Simulation summary

Within DFT-PBE, Co3Cr3C (Fd-3m) is found to have a net magnetization of 0.5 μB/atom.

Within HSEsol, Cu2Gd (Imma) is found to have a net magnetization of 2.5 μB/atom.

Within DFT-PBEsol, B2 NiMn (Pm-3m) is found to have a net magnetization of 2.2 μB/atom.

Within DFT-PBEsol, Cu2NiCo3 (P4mm) (+1% (001) biaxial strain) is found to have a net magnetization of 0.9 μB/atom.

Ag2Au5V (I4/mmm) was studied in DFT-PBEsol, where its net magnetization equals 0.3 μB/atom.

Co3Pt2Fe3 (R-3m) was studied in AM05, where its net magnetization equals 1.8 μB/atom.

Li14Mn2O9 (P-3) (+2% biaxial strain in the (0001) plane) was studied in SCAN+rVV10, where its net magnetization equals 0.4 μB/atom.

Within PBEsol+SOC, Fe4Pd3Pt (I4/mmm) is found to have a net magnetization of 1.6 μB/atom.